Calculated properties

Task: estimate the HSE06 result for neutral interstitial Se in Zn6S5Se (C222, No. 21) (supercell of 24 atoms).
Answer: largest displacement of a host atom 1.119 Å

Q: What does r²SCAN give for neutral interstitial N in Hf4ZnN2S (P-6m2, No. 187) (supercell of 32 atoms)?
A: The largest displacement of a host atom is 0.220 Å.